Computed values

We ran r2SCAN+rVV10 on a rutile TiO2 supercell of 8 formula units containing 1 oxygen vacancy and 2 N substituting for O (energetically preferred among the configurations studied, mechanically free, space group No. 44 (Imm2)) (remark: not checked against measurements) and found that its normalized projection of the VBM onto O atoms is 0.73, its normalized projection of the VBM onto N atoms is 0.20, its normalized projection of the VBM onto Ti atoms is 0.08, its Ti contribution to the conduction band minimum is 0.94 and its O contribution to the conduction band minimum is 0.05.

When the Ruddlesden-Popper phase Ca4Sn3O10 (P21/c, cell relaxed at zero pressure) is calculated with r2SCAN+rVV10 (remark: not checked against measurements; the Ruddlesden-Popper cell can't hold tilts that may lower it), the normalized projection of the VBM onto O atoms is 0.93, the O contribution to the conduction band minimum is 0.50, the Sn contribution to the conduction band minimum is 0.38 and the Ca contribution to the conduction band minimum is 0.12.

We ran r2SCAN+rVV10 on anatase TiO2 with 1 Mg for Ti and 2 F for O in 16 formula units (lowest arrangement found, stress-free, space group C2) (remark: not checked against measurements) and found that its normalized projection of the VBM onto O atoms is 0.97 and its Ti contribution to the conduction band minimum is 0.98.

We ran r2SCAN+rVV10 on perovskite BaTiO3 with 2 Nb for Ti and 1 Ba vacancy in 8 formula units (lowest arrangement found, stress-free, space group Cm) (remark: not checked against measurements) and found that its normalized projection of the VBM onto O atoms is 0.99, its Ti contribution to the conduction band minimum is 0.58, its Nb contribution to the conduction band minimum is 0.35 and its O contribution to the conduction band minimum is 0.06.

When Be-doped rock-salt MgO (12 Be replacing Mg in 16 formula units) (lowest-energy configuration found, zero stress, space group I4132) is calculated with r2SCAN+rVV10 (remark: not checked against measurements; the rock-salt cell is probably only metastable; the structure is a saddle, not a minimum), the normalized projection of the VBM onto O atoms is 0.99, the O contribution to the conduction band minimum is 0.48, the Be contribution to the conduction band minimum is 0.41 and the Mg contribution to the conduction band minimum is 0.11.

We ran r2SCAN+rVV10 on LaLuO3 with the perovskite structure (pseudomorphic (001) layer, equibiaxial strain +3%, crystal symmetry P21/m) (remark: not checked against measurements; 4f levels left out) and found that its normalized projection of the VBM onto O atoms is 0.87, its normalized projection of the VBM onto Lu atoms is 0.08, its normalized projection of the VBM onto La atoms is 0.05, its La contribution to the conduction band minimum is 0.74 and its Lu contribution to the conduction band minimum is 0.24.

When NaCl-type MgO (pseudomorphic (111) layer on TiN, R-3m symmetry) is calculated with r2SCAN+rVV10 (remark: not checked against measurements; functionals give different space groups), the normalized projection of the VBM onto O atoms is 0.98, the O contribution to the conduction band minimum is 0.51 and the Mg contribution to the conduction band minimum is 0.49.

When (La, Mo) co-doped anatase TiO2 (2 La_Ti + 1 Mo_Ti in 8 f.u.) (lowest-energy configuration found, zero stress, space group P1) is calculated with r2SCAN+rVV10 (remark: not checked against measurements; the anatase cell is probably only metastable; the anatase cell is partly reconstructed), the normalized projection of the VBM onto O atoms is 0.94, the Mo contribution to the conduction band minimum is 0.67, the O contribution to the conduction band minimum is 0.18, the Ti contribution to the conduction band minimum is 0.08 and the La contribution to the conduction band minimum is 0.07.

We ran r2SCAN+rVV10 on rock-salt MgO with 2 Ba for Mg in 16 formula units (one quasi-random cell, stress-free, space group Fmm2) (remark: not checked against measurements; the rock-salt cell is partly reconstructed) and found that its normalized projection of the VBM onto O atoms is 0.91, its normalized projection of the VBM onto Ba atoms is 0.08, its Mg contribution to the conduction band minimum is 0.48, its O contribution to the conduction band minimum is 0.46 and its Ba contribution to the conduction band minimum is 0.06.

When a superlattice of alternating (110) layers of perovskite SrTiO3 and BaZrO3 (stacking: 2/2 cation planes, applied stress: none, space group: P2) is calculated with r2SCAN+rVV10 (remark: not checked against measurements; its symmetry isn't settled), the normalized projection of the VBM onto O atoms is 0.99, the Ti contribution to the conduction band minimum is 0.80 and the Zr contribution to the conduction band minimum is 0.13.

We ran r2SCAN+rVV10 on rutile TiO2 with 2 Ti replaced by Y and 1 oxygen vacancy in a supercell of 8 formula units (lowest-energy config. found, fully strained (101) epi film on RuO2, SG P1) (remark: not checked against measurements; the rutile cell is partly reconstructed) and found that its normalized projection of the VBM onto O atoms is 0.93, its Ti contribution to the conduction band minimum is 0.89 and its O contribution to the conduction band minimum is 0.08.

We ran r2SCAN+rVV10 on a (100) superlattice of anatase TiO2 and SnO2 (1 and 1 cation planes in turn, stress-free, space group Pmma) (remark: not checked against measurements) and found that its normalized projection of the VBM onto O atoms is 0.95 and its Ti contribution to the conduction band minimum is 0.98.

When a superlattice of alternating (001) layers of perovskite SrTiO3 and BaTiO3 (2 and 2 cation planes in turn, stress-free, space group Cm) is calculated with r2SCAN+rVV10 (remark: not checked against measurements), the normalized projection of the VBM onto O atoms is 0.99, the Ti contribution to the conduction band minimum is 0.92 and the O contribution to the conduction band minimum is 0.06.

We ran r2SCAN+rVV10 on SrTiO3 with the perovskite structure (pseudomorphic (111) layer on CaRuO3, P-1 symmetry) (remark: not checked against measurements) and found that its normalized projection of the VBM onto O atoms is 0.97 and its Ti contribution to the conduction band minimum is 0.93.

We ran r2SCAN+rVV10 on the 8-formula-unit anatase TiO2 cell containing 2 Gd_Ti and 1 oxygen vacancy (V_O) (lowest-energy configuration found, zero stress, space group P1) (remark: not checked against measurements; the anatase cell is probably only metastable; the anatase cell is partly reconstructed; 4f levels left out) and found that its normalized projection of the VBM onto O atoms is 0.91, its normalized projection of the VBM onto Gd atoms is 0.05, its Ti contribution to the conduction band minimum is 0.93 and its O contribution to the conduction band minimum is 0.07.

We ran r2SCAN+rVV10 on SmScO3 with the perovskite structure (fully relaxed, space group Pnma) (remark: not checked against measurements; 4f levels left out) and found that its normalized projection of the VBM onto O atoms is 0.96, its Sc contribution to the conduction band minimum is 0.80, its Sm contribution to the conduction band minimum is 0.11 and its O contribution to the conduction band minimum is 0.09.

We ran r2SCAN+rVV10 on rutile TiO2 with 1 N for O and 1 interstitial H in 8 formula units (lowest arrangement found, stress-free, space group Cm) (remark: not checked against measurements) and found that its normalized projection of the VBM onto O atoms is 0.85, its normalized projection of the VBM onto N atoms is 0.10 and its Ti contribution to the conduction band minimum is 0.96.

When anatase TiO2:Sn (2 Sn_Ti per 8 f.u.) (single stress-free SQS cell, C2/m) is calculated with r2SCAN+rVV10 (remark: not checked against measurements), the normalized projection of the VBM onto O atoms is 0.95 and the Ti contribution to the conduction band minimum is 0.98.

We ran r2SCAN+rVV10 on a superlattice of alternating (110) layers of rock-salt MgO and CaO (2 and 2 cation planes in turn, stress-free, space group Pmmn) (remark: not checked against measurements) and found that its normalized projection of the VBM onto O atoms is 0.99, its Ca contribution to the conduction band minimum is 0.91 and its O contribution to the conduction band minimum is 0.07.

We ran r2SCAN+rVV10 on Be-doped rock-salt MgO (5 Be replacing Mg in 16 formula units) (lowest-energy configuration found, zero stress, space group P1) (remark: not checked against measurements; the rock-salt cell is probably only metastable) and found that its normalized projection of the VBM onto O atoms is 0.97, its O contribution to the conduction band minimum is 0.51, its Mg contribution to the conduction band minimum is 0.32 and its Be contribution to the conduction band minimum is 0.17.

We ran r2SCAN+rVV10 on anatase TiO2:Hf (6 Hf_Ti per 8 f.u.) (single stress-free SQS cell, C2/m) (remark: not checked against measurements) and found that its normalized projection of the VBM onto O atoms is 0.97, its Ti contribution to the conduction band minimum is 0.81 and its Hf contribution to the conduction band minimum is 0.15.

We ran r2SCAN+rVV10 on a rutile-type TiO2–GeO2 superlattice with (110) interfaces (1 and 1 cation planes in turn, stress-free, space group Pmmm) (remark: not checked against measurements) and found that its normalized projection of the VBM onto O atoms is 0.99, its Ti contribution to the conduction band minimum is 0.65, its Ge contribution to the conduction band minimum is 0.21 and its O contribution to the conduction band minimum is 0.14.

We ran r2SCAN+rVV10 on perovskite PbTiO3 ((001) film at -3% biaxial strain, space group P4mm) (remark: not checked against measurements; functionals give different forms of the perovskite cell) and found that its normalized projection of the VBM onto O atoms is 0.66, its normalized projection of the VBM onto Pb atoms is 0.33 and its Ti contribution to the conduction band minimum is 0.98.

We ran r2SCAN+rVV10 on a (101) superlattice of rutile TiO2 and SiO2 (2 and 2 cation planes in turn, stress-free, space group P21/c) (remark: not checked against measurements) and found that its normalized projection of the VBM onto O atoms is 1, its Ti contribution to the conduction band minimum is 0.87 and its O contribution to the conduction band minimum is 0.11.

When TiO2 in the rutile structure ((101) film at 50% of the full misfit strain on SnO2, space group P1) is calculated with r2SCAN+rVV10 (remark: not checked against measurements; its symmetry isn't settled), the normalized projection of the VBM onto O atoms is 0.95, the normalized projection of the VBM onto Ti atoms is 0.05 and the Ti contribution to the conduction band minimum is 0.96.

We ran r2SCAN+rVV10 on rutile TiO2 with 2 Ga for Ti and 1 O vacancy in 8 formula units (lowest arrangement found, (001) film at -2% biaxial strain, space group Cm) (remark: not checked against measurements) and found that its normalized projection of the VBM onto O atoms is 0.99, its Ti contribution to the conduction band minimum is 0.86, its O contribution to the conduction band minimum is 0.08 and its Ga contribution to the conduction band minimum is 0.06.

We ran r2SCAN+rVV10 on anatase TiO2:Sn (1 Sn_Ti per 8 f.u.) (P-42m, cell relaxed at zero pressure) (remark: not checked against measurements) and found that its normalized projection of the VBM onto O atoms is 0.97 and its Ti contribution to the conduction band minimum is 0.98.

When perovskite-type SrZrO3 in which calcium replaces 4 of the strontium atoms in 8 formula units (one quasi-random cell, stress-free, space group Pm) is calculated with r2SCAN+rVV10 (remark: not checked against measurements), the normalized projection of the VBM onto O atoms is 0.94, the Zr contribution to the conduction band minimum is 0.85, the O contribution to the conduction band minimum is 0.08 and the Sr contribution to the conduction band minimum is 0.05.